Q: What does a collision-limit estimate on CCSD(T)//PBE0-D3(BJ) with Lindemann falloff give for the gas-phase reaction CHCCHCCO → CHCCHC + CO (remark: not checked against measurements; the program warned about an electronic state; a species has a lower, rearranged form; the products need a change of spin)?
A: The lg(k_upper / s⁻¹) at 300 °C, 100 Pa of N₂ is -16.0.